First-principles data

crystal  system  theory  remark  result
the reaction MoF6* + Zn* → MoF5* + ZnF* on Mo(110)  -  harmonic transition-state theory on RPBE//rev-vdW-DF2  only an estimate, as no saddle converged; further bonds break past the saddle  log10 of the reverse rate constant in s⁻¹ at 300 °C, per site at unit coverages -0.4
surface reaction Al(CH3)2Br_ads → Al(CH3)Br_ads + CH3_ads over W(110)  -  harmonic transition-state theory on r2SCAN+rVV10//rev-vdW-DF2  the same calculation in rev-vdW-DF2 missed its lab check on barriers; a bond is so stretched that an adsorbate may be little more than its pieces; no saddle, as the path falls straight to the products; a reactant or product has no intact minimum  log10 of the reverse rate constant in s⁻¹ at 300 °C, per site at unit coverages 7.3
the reaction Mo(PF3)4* → Mo(PF3)3* + PF3* on Si-terminated tetragonal MoSi2(112)  -  harmonic transition-state theory on RPBE//rev-vdW-DF2  -  log10 of the reverse rate constant in s⁻¹ at 300 °C, per site at unit coverages 7.3
reaction Cu(dmap)* + H* → Cu* + Hdmap* on Al-terminated θ-CuAl2(001)  Hdmap: 1-dimethylamino-2-propanol, dmap: 1-dimethylamino-2-propoxide  harmonic transition-state theory on RPBE//rev-vdW-DF2  the surface itself rearranges; the saddle is only one stage's, and another may be higher; DFT didn't follow the whole path  log10 of the reverse rate constant in s⁻¹ at 300 °C, per site at unit coverages 9.9
surface dissociation step CH3CH2CH3* + * → CH3CH2CH2* + H* on Co/Si-terminated CoSi(100)  -  harmonic transition-state theory on RPBE//rev-vdW-DF2  -  log10 of the reverse rate constant in s⁻¹ at 300 °C, per site at unit coverages 9.4; log10 of the reactive sticking coefficient at 300 °C -11.9
the reaction SiBr4* → SiBr3* + Br* on Si-terminated TaSi2(10-12)  -  harmonic transition-state theory on RPBE//rev-vdW-DF2  -  log10 of the reverse rate constant in s⁻¹ at 300 °C, per site at unit coverages 0.2; log10 of the reactive sticking coefficient at 300 °C -11.7
*CH3CHCH → *CH3CCH + *H on RuAl(100) (Al-terminated)  -  harmonic transition-state theory on optB88-vdW//rev-vdW-DF2  the same calculation in rev-vdW-DF2 missed its lab check on barriers; the program warned about an electronic state  log10 of the reverse rate constant in s⁻¹ at 300 °C, per site at unit coverages 5.0
elementary step cyclo[CH2CH2CH2CH2CH2CH2]* ⟶ cyclo[CH2CH2CH2CH2CH2CH]* + H* on the Si-terminated (111) facet of TiSi2 in the C54 structure  -  harmonic transition-state theory on RPBE//rev-vdW-DF2  -  log10 of the reverse rate constant in s⁻¹ at 300 °C, per site at unit coverages 2.0; log10 of the reactive sticking coefficient at 300 °C -19.7
reaction Al(N(CH3)2)* + H* → Al* + HN(CH3)2* on Al-terminated Al3Ta(110)  -  harmonic transition-state theory on r2SCAN+rVV10//rev-vdW-DF2  the same calculation in rev-vdW-DF2 missed its lab check on barriers  log10 of the reverse rate constant in s⁻¹ at 300 °C, per site at unit coverages 1.9
reaction Nb(Cp)* → Nb* + (Cp)* on Si-terminated NbSi2(10-12)  -  harmonic transition-state theory on rev-vdW-DF2  this method missed its lab check on barriers; the surface itself rearranges; a much lower path may exist; DFT didn't follow the whole path  log10 of the reverse rate constant in s⁻¹ at 300 °C, per site at unit coverages 4.5
NH3* + Br* → NH2* + HBr* on the Mo/N-terminated β-Mo2N(001) surface  -  harmonic transition-state theory on r2SCAN+rVV10//rev-vdW-DF2  the same calculation in rev-vdW-DF2 missed its lab check on barriers  log10 of the reverse rate constant in s⁻¹ at 300 °C, per site at unit coverages 12.5
the reaction RuH2(PF3)4* → RuH2(PF3)3* + PF3* on Ru(0001) precovered with 5.7 CO per nm²  1.59 nm² cell  harmonic transition-state theory on rev-vdW-DF2  this method missed its lab check on clean surfaces' barriers; further bonds break past the saddle  log10 of the reverse rate constant in s⁻¹ at 300 °C, per site at unit coverages -5.0; common logarithm of the reaction probability per surface collision from the gas phase at 300 °C, layer blocking not included 0.0
reaction Al(dmap)Cl2* → AlCl2* + dmap* on Al/Ni-terminated NiAl(110)  dmap: 1-dimethylamino-2-propoxide  harmonic transition-state theory on r2SCAN+rVV10//rev-vdW-DF2  the same calculation in rev-vdW-DF2 missed its lab check on barriers; DFT didn't follow the whole path  log10 of the reverse rate constant in s⁻¹ at 300 °C, per site at unit coverages 8.4; log10 of the reactive sticking coefficient at 300 °C -0.2
elementary step H2* → 2H* on Rh(111) with a Cl precoverage of 4.0 × 10¹⁴ atoms/cm²  periodic surface cell of 1.01 square nanometres  harmonic transition-state theory on RPBE//rev-vdW-DF2  -  log10 of the reverse rate constant in s⁻¹ at 300 °C, per site at unit coverages 10.8; common logarithm of the reaction probability per surface collision from the gas phase at 300 °C, layer blocking not included -1.7
reaction Ir(C2H4)2(Cp)* + H* → Ir(C2H4)2* + CpH* on Si-terminated IrSi(011) (axes b < a < c)  -  harmonic transition-state theory on RPBE//rev-vdW-DF2  the path may rise further; only an estimate, as no saddle converged  log10 of the reverse rate constant in s⁻¹ at 300 °C, per site at unit coverages -14.6
surface dissociation step SiCl2I* + * → SiClI* + Cl* on Ni/Si-terminated NiSi(111)  -  harmonic transition-state theory on rev-vdW-DF2  this method missed its lab check on barriers; the surface itself rearranges; a bond is so stretched that an adsorbate may be little more than its pieces  log10 of the reverse rate constant in s⁻¹ at 300 °C, per site at unit coverages 4.7
SiCl3CH3* → CH3* + SiCl3* on Si-terminated PtSi(011) (b < a < c)  -  harmonic transition-state theory on RPBE//rev-vdW-DF2  -  log10 of the reverse rate constant in s⁻¹ at 300 °C, per site at unit coverages -13.5; log10 of the reactive sticking coefficient at 300 °C -22.5
surface reaction Zn(C2H5)Cl_ads → ZnCl_ads + C2H5_ads over Ni(111)  -  harmonic transition-state theory on optB88-vdW//rev-vdW-DF2  the same calculation in rev-vdW-DF2 missed its lab check on barriers; only an estimate, as no saddle converged; a reactant or product has no intact minimum  log10 of the reverse rate constant in s⁻¹ at 300 °C, per site at unit coverages 7.5
adsorbed RhF splitting into Rh* and F* on Si-terminated MnP-type RhSi(011) (cell axes ordered b < a < c)  -  harmonic transition-state theory on r2SCAN+rVV10//rev-vdW-DF2  the same calculation in rev-vdW-DF2 missed its lab check on barriers  log10 of the reverse rate constant in s⁻¹ at 300 °C, per site at unit coverages 3.2
the reaction SiFI* → SiF* + I* on Si-terminated tetragonal WSi2(112)  -  harmonic transition-state theory on optB88-vdW//rev-vdW-DF2  the same calculation in rev-vdW-DF2 missed its lab check on barriers; the surface itself rearranges; the saddle is mainly another motion than the bond's breaking  log10 of the reverse rate constant in s⁻¹ at 300 °C, per site at unit coverages 10.4
reaction Rh(CH3C(O)CC(CH3)O)(acac)2* → Rh(acac)2* + CH3C(O)CC(CH3)O* on Al/Rh-terminated RhAl(110)  acac: acetylacetonate  harmonic transition-state theory on r2SCAN+rVV10//rev-vdW-DF2  the same calculation in rev-vdW-DF2 missed its lab check on barriers; the barrier may be too low, as DFT didn't follow the whole path; the barrier may be far too high, as the path may not begin at the reactant's lowest pose; the saddle is mainly another motion than the bond's breaking  log10 of the reverse rate constant in s⁻¹ at 300 °C, per site at unit coverages 1.1
surface reaction Ti(N(CH3)2)4(ads) → Ti(N(CH3)2)3(ads) + N(CH3)2(ads) on Al3Ti(110) with Al termination  -  harmonic transition-state theory on RPBE//rev-vdW-DF2  the barrier may be too low, as DFT didn't follow the whole path  log10 of the reverse rate constant in s⁻¹ at 300 °C, per site at unit coverages -2.6; log10 of the reactive sticking coefficient at 300 °C -20.1
H-loss step CNH* → CN* + H* on the ScSi(010) slab (Sc/Si-terminated, bulk cell edges c < a < b)  -  harmonic transition-state theory on optB88-vdW//rev-vdW-DF2  the same calculation in rev-vdW-DF2 missed its lab check on barriers; the program warned about an electronic state  log10 of the reverse rate constant in s⁻¹ at 300 °C, per site at unit coverages -2.5
surface reaction Mo(N(CH3)2)4(ads) → Mo(N(CH3)2)3(ads) + N(CH3)2(ads) on Mo3Si(110) with Si termination  -  harmonic transition-state theory on rev-vdW-DF2  this method missed its lab check on barriers; no saddle was found on the path  log10 of the reverse rate constant in s⁻¹ at 300 °C, per site at unit coverages -12.4; log10 of the reactive sticking coefficient at 300 °C 0.0
Ti(NH3)Br4* → TiBr4* + NH3* on N/Ti-terminated TiN(100)  -  harmonic transition-state theory on r2SCAN+rVV10//rev-vdW-DF2  the same calculation in rev-vdW-DF2 missed its lab check on barriers; a lower minimum than the products' lies just after the saddle; only an estimate, as no saddle converged  log10 of the reverse rate constant in s⁻¹ at 300 °C, per site at unit coverages 7.6
dissociation of Ti(CH3CH(CH2)CH3)F3* into TiF3* and CH3CH(CH2)CH3* on Al-terminated γ-TiAl(110)  -  harmonic transition-state theory on RPBE//rev-vdW-DF2  may include the slab's own magnetism  log10 of the reverse rate constant in s⁻¹ at 300 °C, per site at unit coverages 7.8
the reaction HF* + O* → OH* + F* on Cu(111)  -  harmonic transition-state theory on r2SCAN+rVV10//rev-vdW-DF2  the same calculation in rev-vdW-DF2 missed its lab check on barriers  log10 of the reverse rate constant in s⁻¹ at 300 °C, per site at unit coverages 5.3
adsorbed CoH(PF3)4 + adsorbed H → adsorbed Co(PF3)4 + adsorbed H2 on Si-terminated CoSi2(111)  -  harmonic transition-state theory on r2SCAN+rVV10//rev-vdW-DF2  the same calculation in rev-vdW-DF2 missed its lab check on barriers; the surface itself rearranges; probably too high; only an estimate, as no saddle converged  log10 of the reverse rate constant in s⁻¹ at 300 °C, per site at unit coverages 7.9
reaction Co(tmeda)Cl* + Al(CH3)2Cl2* → Co(tmeda)(CH3)Cl* + Al(CH3)Cl2* on Al/Co-terminated CoAl(110)  tmeda: tetramethylethylenediamine  harmonic transition-state theory on r2SCAN+rVV10//rev-vdW-DF2  the same calculation in rev-vdW-DF2 missed its lab check on barriers; the energy of spin polarization is rev-vdW-DF2's; may be too high, as its change with spin is borrowed; the barrier may be far too high, as the path may not begin at the reactant's lowest pose; only an estimate, as no saddle converged; the slab's lower magnetic state isn't used  log10 of the reverse rate constant in s⁻¹ at 300 °C, per site at unit coverages -5.8
the reaction Al(CH3)3* → Al(CH3)2* + CH3* on Al/Sc-terminated Al3Sc(111) precovered with 16.4 Al per nm²  1.16 nm² cell  harmonic transition-state theory on RPBE//rev-vdW-DF2  the surface itself rearranges; the layer rearranges into a lower form than its reference; an adsorbed state may be short-lived; only an estimate, as no saddle converged  log10 of the reverse rate constant in s⁻¹ at 300 °C, per site at unit coverages 10.2
reaction Ir(CH2CHCH2)(CO)3* + O* → Ir(CH2CCH2)(CO)3* + OH* on the Ir(111) surface  -  harmonic transition-state theory on RPBE//rev-vdW-DF2  the barrier may be far too high, as the path may not begin at the reactant's lowest pose  log10 of the reverse rate constant in s⁻¹ at 300 °C, per site at unit coverages -1.8